[r²SCAN+rVV10] germanium and cerium co-doped tetragonal-phase Hf0.5Zr0.5O2 (P42/nmc), at 6.25% and 6.25% of cation sites, respectively, zero pressure, one Hf14Zr14Ge2Ce2O64 SQS: mean atomic charge of Ge from Bader analysis = 2.48 e, mean atomic charge of Hf from Bader analysis = 2.74 e, mean atomic charge of Zr from Bader analysis = 2.70 e, mean atomic charge of Ce from Bader analysis = 2.43 e, mean atomic charge of O from Bader analysis = -1.34 e